r2SCAN+rVV10 with HSE06 band edges run on ML MoSSe (Se side down) in contact with TiSe2 (remark: this method failed a lab check: a barrier's change between two contacts, against spectra) finished: Schottky barrier height for electrons = 1.68 eV, Schottky barrier height for holes = 0.266 eV
r2SCAN+rVV10 with HSE06 band edges run on Pm-3m ScAl3(100) on I41/amd HfSiO4(110) (remark: this method failed a lab check: a barrier's change between two metals on one substrate) finished: Schottky barrier height for electrons = 1.96 eV, Schottky barrier height for holes = 5.33 eV
r2SCAN+rVV10 with HSE06 band edges run on tetragonal Y2BiO2(101)/rhombohedral Al4C3(0001) (remark: this method failed a lab check: a barrier's change between two metals on one substrate) finished: Schottky barrier height for electrons = 0.197 eV, Schottky barrier height for holes = 1.95 eV
r2SCAN with HSE06 band edges run on W on SiGe(001) finished: Schottky barrier height for electrons = 0.692 eV, Schottky barrier height for holes = 0.342 eV